Simulation summary

Task: estimate the PBE result for CaSc$_2$NbO$_6$ in R32.
Answer: E$_{form}$ -2.92 eV per atom

Q: What does MACE-MPA-0 (machine-learned potential) give for CaSrSn$_2$O$_6$ in P4/mmm?
A: The E$_{form}$ is -2.29 eV per atom.

Q: What does PET-OMat-S (machine-learned potential) give for Mg$_6$N$_2$PSb in P4/mmm?
A: The E$_{form}$ is -0.68 eV per atom.

Q: What does PBEsol give for MnCoNi$_2$ in Pmmm?
A: The E$_{form}$ is 0.00 eV per atom.

Task: estimate the LDA result for WZrN$_2$ in P6$_3$/mmc (remark: doubtful: it includes the strain energy of another functional's geometry).
Answer: E$_{form}$ -1.37 eV per atom

Q: What does PET-OMat-S (machine-learned potential) give for Li$_2$H$_2$PCl in Pm?
A: The E$_{form}$ is -0.69 eV per atom.

Task: estimate the PET-OMAD-S+D3(BJ) (machine-learned potential) result for InGaSe$_2$ in P$\bar{3}$m1.
Answer: E$_{form}$ -0.45 eV per atom

Q: What does PBE+D3 give for Cs$_2$Au$_2$Br$_5$F in Fmm2?
A: The E$_{form}$ is -1.29 eV per atom.